Task: estimate the HSEsol result for the (11-20) face of rhombohedral MnSc2MgO6 (space group R-3) (film thickness 7.9 Å).
Answer: net moment 0.30 μB/atom

Task: estimate the DFT (PBEsol) result for a (10-10)-oriented slab of Pt2Fe (approx. thickness 15 Å, Mn instead of the outermost Fe).
Answer: net moment 1.35 μB/atom

Task: estimate the hybrid DFT (HSE06) result for the (11-20) face of hexagonal MoMnP2 (space group P63/mmc) (film thickness 4.8 Å).
Answer: net moment 0.81 μB/atom

Q: What does DFT (r2SCAN) give for Zr2TaFe (space group P4mm)?
A: The net moment is 0.33 μB/atom.

Task: estimate the hybrid DFT (HSE06) result for monoclinic Ni4Pt3Co (space group C2).
Answer: net moment 0.87 μB/atom

Q: What does hybrid DFT (HSE06) give for the (010) face of monoclinic MnBiSe3 (space group P21/m) (film thickness 3.6 Å)?
A: The net moment is 0.80 μB/atom.

Task: estimate the DFT (r2SCAN) result for Ti4Fe3Rh (space group P4/mmm) (remark: doubtful).
Answer: net moment 0.12 μB/atom

Task: estimate the r2SCAN+rVV10 result for trigonal ReLi2Br6 (space group P-31m) (remark: not the ground state).
Answer: net moment 0.33 μB/atom

Task: estimate the DFT (PBEsol) result for the (100) face of tetragonal MnScSi (space group P4/nmm) (film thickness 7.5 Å).
Answer: net moment 0.68 μB/atom

Task: estimate the DFT (r2SCAN) result for monoclinic NiRb4O4 (space group C2/m).
Answer: net moment 0.22 μB/atom

Task: estimate the optB86b-vdW+SOC result for the (100) face of tetragonal CuUSb2 (space group P4/nmm) (film thickness 8.6 Å).
Answer: net moment 0.44 μB/atom

Task: estimate the DFT (r2SCAN) result for tetragonal Au5Co (space group P4/mmm).
Answer: net moment 0.36 μB/atom

Q: What does optB88-vdW give for orthorhombic NiCoFe2Ge8 (space group Immm)?
A: The net moment is 0.10 μB/atom.

Task: estimate the HISS result for the (11-20) face of rhombohedral ZnMn2C (space group R-3m) (film thickness 5.6 Å).
Answer: net moment 1.65 μB/atom

Q: What does DFT (PBEsol) give for the (100) surface of Mn2B (space group I4/mcm) (10.0 Å film) (remark: doubtful)?
A: The net moment is 0.36 μB/atom.

Q: What does DFT (PBEsol) give for Fe2Ga8AlIn (space group I4/m)?
A: The net moment is 0.16 μB/atom.

Task: estimate the DFT (r2SCAN) result for the (11-20) surface of LaNiO3 (space group R-3c) (8.1 Å film).
Answer: net moment 0.20 μB/atom

Q: What does DFT (PBEsol) give for the (0001) face of hexagonal PtFe3 (space group P63/mmc) (film thickness 6.4 Å)?
A: The net moment is 2.18 μB/atom.

Q: What does DFT (PBEsol) give for Fe12PdPt3 (space group Im-3m)?
A: The net moment is 2.05 μB/atom.

Q: What does hybrid DFT (HSE06) give for the (100) face of monoclinic Ni5Fe2 (space group C2/c) (film thickness 10.9 Å)?
A: The net moment is 1.51 μB/atom.

Q: What does hybrid DFT (HSE06) give for tetragonal Sn4CoFe3La4N4 (space group I-42m)?
A: The net moment is 0.55 μB/atom.

Task: estimate the HISS result for Pt4NiAg (space group P4/mmm).
Answer: net moment 0.32 μB/atom

Q: What does DFT (LDA) give for a 2D sheet of rhombohedral NiCo3O8 (space group R-3m) (1 ML)?
A: The net moment is 0.24 μB/atom.

Q: What does r2SCAN+rVV10 give for cubic ZnIrMnTi (space group F-43m)?
A: The net moment is 0.92 μB/atom.

Q: What does DFT (r2SCAN) give for the (010) face of monoclinic Ni3Pt2Co (space group Cm) (film thickness 5.3 Å) (remark: doubtful: the cells may differ in a second way, such as a distortion that only some of them made, so their differences needn't come from the stated change)?
A: The net moment is 0.91 μB/atom.

Q: What does hybrid DFT (HSE06) give for the (11-20) face of rhombohedral Cu2AgNi (space group R-3m) (film thickness 7.9 Å)?
A: The net moment is 0.23 μB/atom.

Task: estimate the BLYP result for monoclinic AuCuNi8 (space group C2/m).
Answer: net moment 0.41 μB/atom

Q: What does DFT (PBEsol) give for the (010) face of orthorhombic FeTlBr3 (space group Pnma) (film thickness 5.7 Å)?
A: The net moment is 0.80 μB/atom.

Q: What does DFT (PBEsol) give for CmCdO2 (space group P4/mmm)?
A: The net moment is 1.69 μB/atom.

Q: What does DFT (LDA) give for the (100) face of tetragonal CoUAs2 (space group P4/nmm) (film thickness 7.8 Å)?
A: The net moment is 0.35 μB/atom.

Q: What does DFT (PBEsol) give for hexagonal Sn6Mn6Hf (space group P6/mmm)?
A: The net moment is 0.98 μB/atom.

Task: estimate the hybrid DFT (HSE06) result for the (11-20) face of hexagonal Ni2PdCo3 (space group P-6m2) (film thickness 6.3 Å).
Answer: net moment 1.37 μB/atom